[r2SCAN] W (space group Im-3m, cubic), ordered Te-for-W substitution (1 per 16 W sites), W15Te (Pm-3m), neutral cell, [100] uniaxial tension with lateral and shear stresses relaxed: volumetric strain at a tensile strain of 15% = 4.3 %, volumetric strain at a tensile strain of 16.2% = 4.4 %, volumetric strain at a tensile strain of 17.5% = 4.4 %
[transition-state theory on RPBE with r2SCAN+rVV10's prefactor] lone Pt ad-atom on Ag(110) (remark: the same calculation in r2SCAN+rVV10 missed its lab check on barriers; the adatom is metastable, as it's lower once it enters or rearranges the surface; the prefactor is assumed, and may be tenfold off): exchange frequency per pathway with a surface atom at 25 °C = 1.9e+08 s⁻¹, exchange frequency per pathway with a surface atom at 100 °C = 1.2e+09 s⁻¹, exchange frequency per pathway with a surface atom at 250 °C = 1e+10 s⁻¹, exchange frequency per pathway with a surface atom at 400 °C = 3.3e+10 s⁻¹
[r2SCAN] AlSb (space group F-43m, cubic), Zn_Al at the Al core of the 30° Shockley partial dislocation, Burgers vector 1/6⟨112⟩, line along ⟨110⟩, glide plane (111), core structure: glide set, with its core atoms paired along the line, one defect per 17.5 Å of line (remark: this method missed its lab check in Si; only the best place tried, as it's hardly bound or is repelled; includes the potential of a charged line, which depends on the cell): segregation energy to the dislocation for charge state -1, sign chosen so that positive means attraction = -0.05 eV
[LAK on r2SCAN geometries] amorphous Ga2O3, O atom (bonded to 3 Ga; 2.83 Å from the defect) at an O vacancy holding two H (charge +2; as one H on metal and a hydroxyl; the missing O was bonded to 3 Ga; nearest metals Ga at 1.7 Å, Ga at 2.1 Å, Ga at 2.9 Å, Ga at 3.3 Å and Ga at 3.4 Å) (remark: such values missed their lab check; a learned potential made the glass): C_Q(¹⁷O) = 5.42 MHz
[r2SCAN] ordered Hf0.5Zr0.5O2 (space group Pc, monoclinic), point defect Au_Hf, spin magnetic moments of 1 and 0 μB in charge states -4 and -5, respectively, metastable in charge state -4 (remark: one charge is never the lowest (negative U); it has rearranged away from the named sites; an unsure charge correction; such energies were too low in their lab check): E_em^vert (e⁻ capture, initial q = -4) = 0.59 eV, vertical photoionization energy for electron emission from charge state -5 = 2.65 eV
[B2GP-PLYP-D3(BJ)//ωB97X-D3(BJ)] gaseous Fe(CO)4(N2), name: tetracarbonyl(dinitrogen)iron (remark: not checked against measurements; the double hybrid and the other functionals disagree): vertical ionization energy = 9.48 eV, adiabatic ionization potential = 8.92 eV
[optB88-vdW//rev-vdW-DF2] Al(CH3)3 adsorbed on I-precovered (5.7 nm⁻²) Al-terminated Al3Ta(110), periodic surface cell of 1.4 square nanometres (remark: a rough estimate, and no saddle): adlayer penetration energy, referenced to the gas-phase molecule = 0.15 eV
[r2SCAN+rVV10//rev-vdW-DF2] the reaction hfac* + HI* → Hhfac* + I* on Cu(111), Hhfac: hexafluoroacetylacetone (enol), hfac: hexafluoroacetylacetonate (remark: not checked against measurements): ΔE_r (each adsorbed species calculated separately) = -1.39 eV
[DD-PBE0 on HSE06 geometries] A-type La2O3, (Si_La–N_O) defect complex, charge +3, spin 1/2, on the O site with 4 La at a mean 2.39 Å, about C1 symmetry, nucleus: La with 6 O at 2.30 to 2.71 Å and 1 N at 2.71 Å, 2.71 Å from the atom with the most spin (remark: the isotropic part lacks core polarization): ¹³⁹La Fermi contact hyperfine coupling = -9.12 MHz, lanthanum-139 axial hyperfine parameter b (with A∥ = a + 2b) = 2.81 MHz
[LAK on r2SCAN geometries] amorphous Ga-Zn mixed oxide with a molar Ga-to-Zn ratio of 1:2, Ga atom (neighbours O at 1.83, 1.83 and 1.84 Å; nearest metal Zn at 2.91 Å; 1.91 Å from the defect) at an O vacancy (charge +1; the missing O was bonded to 3 Ga and 1 Zn; nearest metals Ga at 1.7 Å, Ga at 1.9 Å, Ga at 2.3 Å, Zn at 2.4 Å and Ga at 3.1 Å) (remark: a learned potential made the glass; this form is never the stable one in HSE06): site-projected s spin magnetisation (PAW sphere) = 0.021 electrons, p component of the local spin magnetization in the PAW sphere = 0.050 electrons, d contribution to the atomic spin moment inside the PAW sphere = 0.014 electrons
[binary-encounter-Bethe (BEB) theory on G0W0 levels//ωB97X-D3(BJ)] gaseous Ir(thd)(CO)2, name: dicarbonyl(2,2,6,6-tetramethyl-3,5-heptanedionato)iridium (remark: not checked against measurements): peak total electron-impact ionisation cross-section = 45.4 Å², electron energy at which the ionization cross section peaks = 78 eV
[r2SCAN] crystalline InAlP2 (P-4m2) with 6.8×10²⁰ cm⁻³ of Zn impurities at 6.25% Al-site occupancy, periodically doped ordered alloy, neutral impurities, r2SCAN cell parameters from before doping, excluding SOC (remark: not checked against measurements): hole–dopant scattering potential (rms matrix element × cell volume) for states 0.55 Å⁻¹ apart and 0.19 eV from the band edge = 42 eV Å³
[r2SCAN-D4//ωB97X-D3(BJ)] gas-phase ligand exchange Ir(hfac)(CO)2 + BH3 → IrH(CO)2 + BH2OC(CF3)(CHC(CF3)(O)), hfac: hexafluoroacetylacetonate (remark: not checked against measurements): singlet TS enthalpy at 298 K with respect to the isolated reactants (step 1 of 2) = -0.6 kJ mol⁻¹
[HSE06] bixbyite In2O3 (space group Ia-3, cubic), (v_O–Sn_In) defect complex, at the In site with 6 O neighbors (average distance 2.19 Å), spin moment 0 μB in the +3 charge state and 1 μB in the +2 charge state (remark: one charge is never the lowest (negative U); the pair isn't bound at some charges; such values missed their lab check): energy released on relaxing charge state +3 from the equilibrium geometry of charge state +2 to its own = 0.57 eV, Huang–Rhys factor for lattice relaxation after the charge-state change +2 → +3, evaluated in charge state +3 = 16, effective vibrational energy ħΩ of the charge +3 state along the +3/+2 configuration coordinate = 26 meV, effective vibrational energy ħΩ of the charge +2 state along the +3/+2 configuration coordinate = 18 meV
[r2SCAN+rVV10] monoclinic (P21/c) ZrO2 with Ga on 9.38% of the cation sites and V on 9.38% of the cation sites, stress-free, one quasi-random Zr26Ga3V3O64 cell: mean Born dynamical charge of Ga = 3.48 e, mean Born dynamical charge of Zr = 5.37 e, mean Born dynamical charge of V = 5.44 e, mean Born dynamical charge of O = -2.60 e
[r2SCAN] GeTe (space group R3m, rhombohedral), polar rhombohedral structure, in biaxial tension in (0001), equal strains in the plane, free along its normal (remark: past the first instability in r2SCAN): volume strain ε_V at 15% in-plane biaxial strain = 6.7 %, volume strain ε_V at 16% in-plane biaxial strain = 6.9 %
[HSE06-D3(BJ)//r2SCAN+rVV10] GaF3(01-12) with a single extra GaF3 formula unit, ligand transfer F* + Hhfac → hfac* + HF, which hands hfac to the added Ga atom (originally bonded to 6 F), in-plane supercell area: 2.01 nm2 (remark: r2SCAN+rVV10 missed its lab check on barriers; a bond has opened before the start, over an unknown barrier; a lower path may exist; a surface atom is also pulled from its site; the barrier may be largely the molecule's release from another site): ΔE‡ relative to the adsorbed state = 0.58 eV, transition-state energy relative to the separated reactants = -0.10 eV, reverse barrier height referenced to the adsorbed products = 0.66 eV
[r2SCAN on HSE06 geometries] rutile GeO2 (space group P42/mnm, tetragonal), point defect Mn_Ge, charge 0, spin 3/2, about D2h symmetry, nucleus: O with 3 Ge at 1.87 to 1.91 Å, 3.45 Å from the atom with the most spin, mean of 4 alike (remark: in a test radical the isotropic part was over 25% off the all-electron value): isotropic hyperfine parameter a for ¹⁷O = -1.62 MHz, uniaxial hyperfine constant b of the oxygen-17 nucleus (A∥ = a + 2b) = -0.36 MHz
[r2SCAN + one-dimensional multiphonon theory with HSE06 coupling] molybdenite (MoS2) (space group P63/mmc, hexagonal), point defect Cl_S, net magnetization 0 μB (q = +1), 1 μB (q = 0) (remark: from an extrapolated curve; other routes probably dominate; such values missed their lab check badly, and real capture can be far faster): σ_p(T = 300 K) for direct multiphonon capture of a hole at a defect of charge 0 = 2.1e-19 cm²
[r2SCAN] amorphous 2:3:1 indium-gallium-zinc oxide, Ga atom (bonded to 4 O and 1 H; to 4 O without the defect; 2.04 Å from the defect) at interstitial H (charge -1; as H on metal; nearest metals Zn at 1.7 Å, Ga at 2.0 Å, In at 2.2 Å, In at 2.3 Å and Zn at 2.9 Å) (remark: such values missed their lab check; a learned potential made the glass; usually not the lowest form at this charge): gallium-71 quadrupolar coupling C_Q = 13.8 MHz, quadrupolar asymmetry = 0.72
[CCSD(T)//ωB97X-D3(BJ)] gaseous AuBr, name: gold monobromide: adiabatic electron affinity EA_ad = 2.15 eV
[rev-vdW-DF2] reaction Ir(EtCp)(CO)2* → Ir(cyclo[C(CHCH3)CHCHCHCH])(CO)2* + H* on Ir(111) precovered with 5.6 NH per nm², periodic surface cell of 1.61 square nanometres (remark: this method missed its lab check on clean surfaces' barriers; the layer rearranges into a higher form than its reference, and a lower one may exist; an adsorbate's ring lies on the surface, and has nearly left its metal; the layer has a lower arrangement that the search missed; the search may have missed a lower arrangement of the layer): activation energy (E_a) relative to the adsorbed reactant state = 0.73 eV
[rev-vdW-DF2//r2SCAN+rVV10] α-AlF3(01-12) at its fivefold site, ligand transfer F* + SiHCl(CH3)2 → H* + SiFCl(CH3)2, which hands H to a top Al atom (originally bonded to 5 F), 1.92 nm² cell (remark: not checked against measurements): adsorption energy of the unreacted molecule (negative = exothermic) = -0.93 eV, energy of reaction between the separated reactants and the separated products = 0.77 eV, E(adsorbed products) − E(separated reactants) = 0.96 eV
[HSE06] m-ZrO2, (F_i–Ge_Zr) defect complex, charge 0, spin 1/2, about C1 symmetry, nucleus: F with 3 Zr at 2.15 to 2.64 Å and 3 O at 2.40 to 2.46 Å, part of the defect, 2.4 Å from the atom with the most spin (remark: a lower, rearranged state exists; in a test radical the isotropic part was over 25% off the all-electron value): ¹⁹F isotropic hyperfine interaction A_iso = -6.86 MHz, ¹⁹F dipolar hyperfine coupling T (A∥ = A_iso + 2T) = -2.74 MHz